Computed values

According to the study of doping limits (r2SCAN, against HSE06's band edges), ScZn₂CuO₄ (space group P-3m1, trigonal) has an E_pin(p-type) − E_VBM of -0.03 eV and an n-type doping limit below the CBM of 1.17 eV.
According to the study of doping limits (r2SCAN+rVV10, against HSE06's band edges), SnPdK₂S₄ (space group I4/mcm, tetragonal) has an E_pin(p-type) − E_VBM of -0.11 eV, an n-type doping limit below the CBM of 0.49 eV and a larger of the doping-limit offsets E_C − E_lim(n) and E_lim(p) − E_V of 0.49 eV.
According to the study of doping limits (r2SCAN, against HSE06's band edges), SnGe₉ (space group I-4, tetragonal) has an E_pin(p-type) − E_VBM of -1.54 eV and an n-type doping limit below the CBM of -0.62 eV.
According to the study of doping limits (r2SCAN, against HSE06's band edges), Sn₄B₂O₁₁ (space group P2, monoclinic) has an E_pin(p-type) − E_VBM of 1.06 eV.
At the the study of doping limits (r2SCAN, against HSE06's band edges) level, Be₂Sr₂BaO₃Te₂ (space group R32, rhombohedral) shows an E_pin(p-type) − E_VBM of -0.15 eV and an n-type doping limit below the CBM of -0.93 eV.
At the the study of doping limits (r2SCAN+rVV10, against HSE06's band edges) level, lead(II) oxide (space group Cmcm, orthorhombic) shows an E_pin(p-type) − E_VBM of 0.08 eV and an n-type doping limit below the CBM of 0.22 eV.
According to the study of doping limits (r2SCAN, against HSE06's band edges), zinc-blende CdSe (space group F-43m) has an E_pin(p-type) − E_VBM of -0.16 eV and an n-type doping limit below the CBM of -1.00 eV.
At the the study of doping limits (r2SCAN, against HSE06's band edges) level, Pt₂Tl₂O₇ (space group Fd-3m, cubic) shows an E_pin(p-type) − E_VBM of 0.60 eV and an n-type doping limit below the CBM of -1.01 eV.
According to the study of doping limits (r2SCAN, against HSE06's band edges), half-Heusler PtTiGe (space group F-43m, cubic) has an E_pin(p-type) − E_VBM of -0.31 eV and an n-type doping limit below the CBM of 0.02 eV.
At the the study of doping limits (r2SCAN+rVV10, against HSE06's band edges) level, Ba₁₁Sb₄Te₅ (space group Cc, monoclinic) shows an E_pin(p-type) − E_VBM of 0.67 eV.
At the the study of doping limits (r2SCAN, against HSE06's band edges) level, SnIn₂S (space group I-42d, tetragonal) shows an E_pin(p-type) − E_VBM of 0.09 eV.
At the the study of doping limits (r2SCAN, against HSE06's band edges) level, In3AlAs4 (space group Amm2) shows an E_pin(p-type) − E_VBM of -0.41 eV and an n-type doping limit below the CBM of -0.85 eV.
At the the study of doping limits (r2SCAN, against HSE06's band edges) level, InCu₂YO₄ (space group P-3m1, trigonal) shows an E_pin(p-type) − E_VBM of -0.22 eV and an n-type doping limit below the CBM of -0.30 eV.
At the the study of doping limits (r2SCAN+rVV10, against HSE06's band edges) level, Sn₂Ge₃Si₁₄ (space group C222₁, orthorhombic) shows an E_pin(p-type) − E_VBM of -0.22 eV and an n-type doping limit below the CBM of -0.29 eV.
According to the study of doping limits (r2SCAN, against HSE06's band edges), Sc₃Au₂AgO₆ (space group Cmcm, orthorhombic) has an E_pin(p-type) − E_VBM of -1.28 eV and an n-type doping limit below the CBM of 1.73 eV.
At the the study of doping limits (r2SCAN, against HSE06's band edges) level, olivine-type InLiSiO₄ shows an E_pin(p-type) − E_VBM of 1.81 eV and an n-type doping limit below the CBM of 0.22 eV.